Computed values

Compound, Case, Theory, Remark, Result
amorphous Ga-Zn-O with Ga:Zn = 5:1, hydroxyl's O at interstitial H (charge +1), LAK ΔSCF on r2SCAN geometries, "a learned potential made the glass; without the cell's charged background, about 0.2 eV higher per unit of positive charge; some sites include a lasting rearrangement of the glass", "O 1s XPS binding-energy shift from the element's mean in the defect-free film (8-site average) 1.39 eV; minimum ΔE_B(O 1s) over 8 sites, referenced to the mean for O in the defect-free film 0.86 eV; highest of 8 site-resolved oxygen 1s binding-energy shifts, with the oxygen mean in the defect-free film taken as zero 1.85 eV"
non-crystalline Al2O3 layer over a non-crystalline InGaZnO4 underlayer, "O atom (bonded to 1 Ga at 1.88 Å, 1 Zn at 1.91 Å, 1 Cu at 2.09 Å and 1 In at 2.27 Å; bonded to the added Cu; 3.4 Å into the amorphous InGaZnO4 from the interface) at Cu on Ga's site with added H (charge 0; spin moment 1 μB; 1.6 Å into the amorphous InGaZnO4 from the interface) in a stack", r2SCAN ΔSCF on HSE06 geometries, atoms' shifts narrowly missed their lab check; one small model of the interface; the mean of any spin-split line, O 1s binding energy shift relative to the average inside the defect-free amorphous InGaZnO4 -0.32 eV